First-principles data

Formula  Symmetry  System  Method  Result
Y2GeAs  R-3m  -  r²SCAN+rVV10  ΔE_f -1.30 eV atom⁻¹
Zn2Pd5P  Pmc21  treated as non-magnetic  r2SCAN  ΔE_f -0.53 eV atom⁻¹
Sr2GdCu2TaO8  I4/mcm  -  PBEsol+U, on the structure from r²SCAN+U  electronic dielectric constant 6.24
Pt4Mo  I4/m  -  r2SCAN  magnetization M 0.00 Bohr magnetons per atom
InGe2Bi  I-42d  -  r²SCAN+rVV10  magnetization M 0.00 Bohr magnetons per atom
InSb4Te7  P-3m1  -  r²SCAN+rVV10, from the Fermi surface  average plasma frequency ω_p 1.44 eV
GaVMn2  Fm-3m  -  r2SCAN  ΔE_f -0.31 eV atom⁻¹
Ga2Mo3TaC2  P3m1  -  r2SCAN  ΔE_f -0.23 eV atom⁻¹